First-principles data

At the WC level, LiPtInGa (F-43m) shows an average DOS within approximately ±0.2 eV of the Fermi level of 0.229 states/eV per atom and a mean carrier speed at the Fermi energy of 10.87 10⁵ m/s.
According to PBEsol, Ga₃PAsSb (P3m1) ((0001) in-plane biaxial strain of +1.5%, no out-of-plane cell relaxation) has an average DOS within approximately ±0.2 eV of the Fermi level of 0.035 states/eV per atom, an E_strained − E_unstrained of 4.780 meV per atom and a mean in-plane normal stress in the tension-positive convention of 2.236 GPa.